{"compound": "amorphous SiO₂ surface with 4.1 OH nm⁻²", "system": "etch step (*O)SiF3 + HF(g) → *OH + SiF4(g) (HF breaking the last Si-O back bond; once the site has reacted with 2 HF), one Si at the site coordinated before the step to F at 1.57, 1.57 and 1.57 Å and O at 1.59 Å, 1.45 nm² simulation cell", "method": "rev-vdW-DF2//r2SCAN+rVV10", "remark": "not checked against measurements; a better way to the gas may need less; one patch of a glass that a learned potential made; one site of one small amorphous model; the surface is metastable, as it has a lower form", "desorption energy of the gaseous product [eV]": 0.26}